Within rev-vdW-DF2, Ru(c-CCHCHCHCH)(C₂H₅)(CO)₂* → Ru(C₂H₅)(CO)₂* + c-CCHCHCHCH* on Ru(0001) (remark: this method puts whole depositions too far uphill; a ligand is bound by another atom than usual) is found to have a ΔE_rxn (species adsorbed separately) of 0.67 eV.